Simulation summary

| compound | symmetry | case | theory | remark | electronic density of states near the Fermi level (within about 0.2 eV) [states/eV per atom] |
|---|---|---|---|---|---|
| Pd₄Au₂Cu₅ | C2/m | (100) slab, 12.8 Å film | HSE03 | doubtful | 0.264 |